First-principles data

Formula; Space group; Case; Theory; Result; measured
Sc2Ir3Al; P63/mmc; -; DFT-r2SCAN; "field gradient Vzz (Ir) -31.9 ×10²¹ V/m²; field gradient's asymmetry (Ir) 0.89"; -
Ti5TaO12; C2/m; -; r²SCAN+U shifted to the HSE06 gap; direct absorption at 589 nm 7.6 per μm; -
body-centered cubic Na; -; -; HSE06+D3; bulk modulus 9 GPa; bulk modulus 6.4 GPa (298 K, isothermal)
RhIrAl2; P4/mmm; 193Ir Mössbauer spectrum; DFT-r2SCAN; "quadrupole splitting (Ir) -0.31 mm/s; field gradient Vzz (Ir) -2.01 ×10²¹ V/m²; field gradient's asymmetry (Ir) 0.00"; -